Calculated properties

crystal, space group, system, theory, remark, result
Pt adsorbed on free-standing monolayer 1T-SnSe2, -, -, HSE06 hybrid DFT, "the adatom has sunk in, nearly as a split interstitial; not checked against measurements", binding energy of the free neutral atom to the sheet (positive if bound) 4.59 eV
gaseous Si5H12, -, name: neopentasilane, binary-encounter-Bethe (BEB) theory on G0W0 levels//ωB97X-D3(BJ), not checked against measurements, total EI cross section (100 eV) 20.6 Å²; total EI cross section (200 eV) 14.9 Å²; total EI cross section (500 eV) 8.15 Å²; total EI cross section (1000 eV) 4.79 Å²
Cu, "Fm-3m, #225", "Ni_Cu-C_i pair, 108-site supercell, pair separation 4.03 Å, 1 common host neighbor, C coordinated by 6 Cu", r2SCAN meta-GGA, -, relaxation volume difference ΔΩ_rel (pair minus sum of isolated defects) 0.0 Å³; maximum host-atom displacement 0.12 angstrom; q_Bader(Ni) -0.07 e; closest Ni-Cu contact 2.46 angstrom; displacement of Ni from the ideal lattice site 0.04 angstrom; q_Bader(C) -0.93 e
CH3OH(ads) → CH3O(ads) + H(ads) on Ru(0001) at a PF3 precoverage of 2.9 nm⁻², -, 1.02 nm² surface supercell, r²SCAN+rVV10//rev-vdW-DF2, not checked against measurements, reaction energy with each species adsorbed separately -0.56 eV
amorphous In-Ga-Zn oxide (In:Ga:Zn = 2:3:1), -, "Ga atom (bonded to 4 O; 3.60 Å from the defect) at interstitial H (charge -1; as H on metal; nearest metals In at 1.7 Å, In at 3.0 Å, Ga at 3.1 Å, Ga at 3.3 Å and Ga at 3.6 Å)", r2SCAN meta-GGA, "not checked against measurements; a learned potential made the glass; usually not the lowest form at this charge; without the cell's charged background, about 0.2 eV higher per unit of positive charge; with the core hole its sign may differ", "Ga 1s binding energy shift in the initial-state approximation, relative to the Ga mean in the pristine film -0.21 eV; Ga 1s binding energy shift without final-state effects, relative to the same atom in the absence of the defect 0.01 eV"
uncovered monoclinic HfO2 (001), -, "etch step CF3I(g) → CF3 (on 1 O) + I (on 2 Hf), with the surface's O-Hf and Hf-O formed, and O-Hf and Hf-O parted (CF3I breaking its C-I bond), surface unit cell of 1.06 nm²", rev-vdW-DF2//r²SCAN+rVV10, "not checked against measurements; the surface is metastable, as it has a lower form", "pre-reaction adsorption energy, negative for a bound state -0.59 eV; energy change from the separated reactants to the product -2.56 eV"
"vacancy-compensated, anion-doped Pca2₁ HfO2 with C on 3.12% of anion sites and 3.12% of O sites empty", -, "cell and ions relaxed to zero stress, Hf32C2O60 cell, single-domain state, 1 along the long axis, 3 along P measured from the fluorite phase", DFT (PBEsol), not checked against measurements, piezoelectric coefficient e33 -1.25 C/m²; piezoelectric coefficient e31 -1.28 C/m²; piezoelectric coefficient e32 -1.15 C/m²; piezoelectric coefficient e15 -0.01 C/m²; piezoelectric coefficient e24 0.72 C/m²
"ZrO2 (polar orthorhombic, Pca2_1) co-doped with Y on 12.5% and Si on 6.25% of cation sites, with charge-compensating vacancies on 3.12% of the O sublattice", -, "fully relaxed Zr26Y4Si2O62 supercell, one special quasi-random structure", DFT (PBEsol), not checked against measurements, mean optical dielectric constant 5.18
Ge(111) with one F bonded to every outermost Ge atom, -, "etch step Br2(g) → Br (on a further Ge) + Br (on a further Ge), with the surface's Ge-Ge and Ge-Ge parted, and Ge-F formed, and Ge-F parted (the first reaction of Br2 near the Ge-Ge back bond of (*Ge)GeF3; once the site has reacted with 2 F2), surface unit cell of 1.25 nm²", RPBE//r²SCAN+rVV10, r2SCAN+rVV10 missed its lab check on barriers; an adsorbed atom starts beneath the surface; another bond may react more easily, activation barrier relative to the adsorbed state 0.94 eV; E_TS relative to the separated reactants 1.58 eV; energy barrier for the back reaction 1.35 eV; max_(i<j) (E_j − E_i) along the reaction path 1.58 eV
GaAs (gallium arsenide), -, "complex formed by oxygen at the arsenic position and boron at the gallium position, charge 0, spin 1/2, about C3v symmetry, nucleus: Ga with 4 As at 2.45 to 2.46 Å, 6.51 Å from the atom with the most spin, mean of 3 alike", DD-PBE0 on HSE06 geometries, this charge is never the stable one; the isotropic part lacks core polarization, isotropic hyperfine parameter a(⁶⁹Ga) 24.9 MHz; dipolar hyperfine coupling T(⁶⁹Ga) (A∥ = A_iso + 2T) 0.56 MHz
"H/InN(0001), with the reaction site excluded from the H coverage", -, "reaction NH2* + H* → NH3(g) (recombinative desorption) at two neighbouring top atoms (In-NH2 and In-H), θ(H) = 3/4, in-plane cell area 1.30 nm²", transition-state theory on RPBE//r²SCAN+rVV10, r2SCAN+rVV10 missed its lab check on barriers; the surface rearranged as it relaxed, "decadic logarithm of the kinetic constant for passing over the barrier, k in s⁻¹, at 400 °C 5.8; decadic logarithm of the kinetic constant for passing over the barrier, k in s⁻¹, at 550 °C 7.3; decadic logarithm of the kinetic constant for passing over the barrier, k in s⁻¹, at 700 °C 8.3"
one F atom on suspended graphene containing a double vacancy with its 4 rim C atoms replaced by N, -, -, rev-vdW-DF2 on r²SCAN+rVV10 geometries, "r2SCAN+rVV10 missed the one such barrier measured; partly strain, at r2SCAN+rVV10's lattice constant", TS energy for crossing the sheet (free-atom reference) 0.02 eV; through-sheet TS energy relative to ½ F2 1.20 eV; penetration TS energy referenced to an adatom on the defect-free sheet 1.91 eV